With r²SCAN on r²SCAN+rVV10 geometries, we obtain for 2H-MoS₂ (P63/mmc) with a substitutional P_S density of 7.7×10²⁰ cm⁻³ (2.08% of the S sublattice) (layered bulk crystal, periodic neutral dopants, pristine r2SCAN+rVV10 cell, no SOC) (remark: the same calculation in HSE06 missed its lab check) a rigid-band c-axis hole optical mass of the dopant-free host at the same carrier concentration of 1.07 m₀ and an optical effective mass perpendicular to the c axis of the undoped host in the rigid-band approximation at the same hole concentration of 0.781 m₀. With HSE06 on r²SCAN geometries, we obtain for P-4m2 Si₃Ge with 4.17% P substitution on the Si sublattice (1.5×10²¹ cm⁻³) (ordered alloy, periodic array of neutral dopants, site beside 4 Si, at the undoped r2SCAN lattice, site symmetry -42m, no spin-orbit coupling) (remark: this method missed its lab check; another form is close in energy, and other methods may prefer it) a rigid-band optical mass m*_opt along c of the undoped crystal at matched electron density of 0.470 m₀ and an optical effective mass for E ⊥ c (pure host, rigid bands, equal electron count) of 0.435 m₀.